Computed values

We ran DFT-HSE06 on orthorhombic NiLi2Sr (Cmcm, orthorhombic) and found that its formation enthalpy is 0.1 eV atom⁻¹.
We ran PET-OMat-S (machine-learned potential) on trigonal TiHfSi2C4 (P3m1, trigonal) and found that its wavenumber of the lowest-lying optical phonon at the Brillouin zone centre (negative if imaginary) is 63.07 cm^-1.
When tetragonal Al2RhRu2Nb (P4mm, tetragonal) is calculated with DFT-HSE06, the DOS within ~0.2 eV of EF is 0.266 states/eV per atom.
We ran DFT-HSE06 on 2H-Si (sheared by +2.25% between the [11-20] and [0001] axes) and found that its calculated smallest direct gap is 1.658 eV, its hole conductivity effective mass (directional harmonic mean) is 0.258 m0, its strain energy Es is 1.716 meV per atom and its τ_shear is 1.215 GPa. Experiment gives unstrained Si (Fd-3m) a smallest direct gap of 3.37 eV (0 K, at Gamma point) and a hole mass of 0.52 m_e.